compound; symmetry; method; E_f [eV atom⁻¹]
Rb3InS3; C2/m; hybrid DFT (HSE06); -1.2
BaSr₂O₃; #164; hybrid DFT (HSE06); -2.7
AgBiBr4; P2/c; r2SCAN+rVV10; -0.7
Ag₈CuCd₃Sn₄Se₁₂S₄; #8; r2SCAN+rVV10; -0.4
CuCd₂InSe₄; #121; r2SCAN+rVV10; -0.6
Li₂SrCoO₄; #121; DFT (r2SCAN); -2.0
Nb₃V; #63; DFT (PBEsol); 0.0
antiperovskite La₃InC; -; DFT (r2SCAN); -0.5
BiCr8Mo7F48; R-3; r2SCAN+U; -2.9
Pb₂HgO₂I₂; #12; optB86b-vdW; -0.8
InGe₂Te₃; #71; r2SCAN+rVV10; -0.1
Ta2RhH2; I4/mmm; DFT (PBEsol); -0.4
CeVN₂; #59; DFT (r2SCAN); -1.5
Rb₃GdBr₆; #15; DFT (r2SCAN); -2.1
Ag2ZnSiS4; Pc; DFT (r2SCAN); -0.6
KAgCO₃ (potassium silver carbonate); #73; DFT (r2SCAN); -1.4